Simulation summary

Crystal & Space group & Method & Result \\
\hline
Heusler Ag₂InY & - & r2SCAN & unscreened plasma frequency 4.96 eV; root-mean-square Fermi velocity 7.57 ×10⁵ m/s; ρ0λ product 16.2 ×10⁻¹⁶ Ω m² \\
B₆Gd₂Ru & Pbam, no. 55 & r2SCAN & unscreened plasma frequency 1.51 eV; root-mean-square Fermi velocity 3.78 ×10⁵ m/s; ρ0λ product 88.2 ×10⁻¹⁶ Ω m²; minimum plasma energy ħω_p 1.15 eV; ħω_p (max) 1.74 eV; resistivity × MFP along the best axis 70.1 ×10⁻¹⁶ Ω m² \\
In₄MgPd₅ & P4/mmm, no. 123 & r2SCAN & unscreened plasma frequency 7.14 eV; root-mean-square Fermi velocity 10.0 ×10⁵ m/s; ρ0λ product 9.88 ×10⁻¹⁶ Ω m²; minimum plasma energy ħω_p 6.46 eV; ħω_p (max) 7.46 eV; resistivity × MFP along the best axis 8.97 ×10⁻¹⁶ Ω m² \\
Mn₄Sm₃Sn₄ & Immm, no. 71 & r2SCAN & unscreened plasma frequency 1.77 eV; root-mean-square Fermi velocity 2.22 ×10⁵ m/s; ρ0λ product 38.4 ×10⁻¹⁶ Ω m²; minimum plasma energy ħω_p 1.59 eV; ħω_p (max) 1.86 eV; resistivity × MFP along the best axis 35.1 ×10⁻¹⁶ Ω m² \\
Al₃Zr₅ & I4/mcm, no. 140 & r2SCAN & unscreened plasma frequency 2.30 eV; root-mean-square Fermi velocity 2.54 ×10⁵ m/s; ρ0λ product 27.0 ×10⁻¹⁶ Ω m²; minimum plasma energy ħω_p 1.74 eV; ħω_p (max) 3.12 eV; resistivity × MFP along the best axis 16.1 ×10⁻¹⁶ Ω m² \\
MgPdGa6 & C2/m & r2SCAN & unscreened plasma frequency 6.77 eV; root-mean-square Fermi velocity 10.2 ×10⁵ m/s; ρ0λ product 11.4 ×10⁻¹⁶ Ω m²; minimum plasma energy ħω_p 6.21 eV; ħω_p (max) 7.65 eV; resistivity × MFP along the best axis 9.36 ×10⁻¹⁶ Ω m² \\
CoRh3 & P-6m2 & r2SCAN & unscreened plasma frequency 5.79 eV; root-mean-square Fermi velocity 3.84 ×10⁵ m/s; ρ0λ product 6.59 ×10⁻¹⁶ Ω m²; minimum plasma energy ħω_p 3.36 eV; ħω_p (max) 6.68 eV; resistivity × MFP along the best axis 5.13 ×10⁻¹⁶ Ω m² \\
MoNbW₆ & P4/mmm, no. 123 & r2SCAN & unscreened plasma frequency 6.30 eV; root-mean-square Fermi velocity 8.34 ×10⁵ m/s; ρ0λ product 11.6 ×10⁻¹⁶ Ω m²; minimum plasma energy ħω_p 6.26 eV; ħω_p (max) 6.33 eV; resistivity × MFP along the best axis 11.5 ×10⁻¹⁶ Ω m² \\
AuCaSnY & F4̄3m, no. 216 & r2SCAN & unscreened plasma frequency 3.37 eV; root-mean-square Fermi velocity 5.99 ×10⁵ m/s; ρ0λ product 28.5 ×10⁻¹⁶ Ω m² \\
EuRuRhGe2 & I-4m2 & r2SCAN & unscreened plasma frequency 3.53 eV; root-mean-square Fermi velocity 3.79 ×10⁵ m/s; ρ0λ product 16.7 ×10⁻¹⁶ Ω m²; minimum plasma energy ħω_p 3.12 eV; ħω_p (max) 4.23 eV; resistivity × MFP along the best axis 12.3 ×10⁻¹⁶ Ω m² \\
Mo₄O₃Zr₉ & P6₃/mmc, no. 194 & r2SCAN & unscreened plasma frequency 1.88 eV; root-mean-square Fermi velocity 1.94 ×10⁵ m/s; ρ0λ product 29.0 ×10⁻¹⁶ Ω m²; minimum plasma energy ħω_p 1.53 eV; ħω_p (max) 2.42 eV; resistivity × MFP along the best axis 18.5 ×10⁻¹⁶ Ω m² \\
Y8Sn3Te4Se & R-3m & r2SCAN+rVV10 & unscreened plasma frequency 3.31 eV; root-mean-square Fermi velocity 6.86 ×10⁵ m/s; ρ0λ product 31.0 ×10⁻¹⁶ Ω m²; minimum plasma energy ħω_p 3.26 eV; ħω_p (max) 3.33 eV; resistivity × MFP along the best axis 30.6 ×10⁻¹⁶ Ω m² \\
ZrTi3Rh2 & P4mm & r2SCAN & unscreened plasma frequency 3.51 eV; root-mean-square Fermi velocity 3.88 ×10⁵ m/s; ρ0λ product 16.2 ×10⁻¹⁶ Ω m²; minimum plasma energy ħω_p 2.66 eV; ħω_p (max) 3.86 eV; resistivity × MFP along the best axis 13.6 ×10⁻¹⁶ Ω m² \\
BaCa₂Zn & P4/mmm, no. 123 & r2SCAN & unscreened plasma frequency 2.92 eV; root-mean-square Fermi velocity 4.37 ×10⁵ m/s; ρ0λ product 27.7 ×10⁻¹⁶ Ω m²; minimum plasma energy ħω_p 1.25 eV; ħω_p (max) 3.46 eV; resistivity × MFP along the best axis 20.1 ×10⁻¹⁶ Ω m² \\
PdIn6Sb2 & P-62m & r2SCAN+rVV10 & unscreened plasma frequency 4.94 eV; root-mean-square Fermi velocity 8.14 ×10⁵ m/s; ρ0λ product 17.3 ×10⁻¹⁶ Ω m²; minimum plasma energy ħω_p 4.71 eV; ħω_p (max) 5.05 eV; resistivity × MFP along the best axis 16.9 ×10⁻¹⁶ Ω m² \\
CuAu2Te4 & C2/m & r2SCAN & unscreened plasma frequency 6.09 eV; root-mean-square Fermi velocity 8.69 ×10⁵ m/s; ρ0λ product 12.2 ×10⁻¹⁶ Ω m²; minimum plasma energy ħω_p 5.65 eV; ħω_p (max) 6.56 eV; resistivity × MFP along the best axis 10.6 ×10⁻¹⁶ Ω m² \\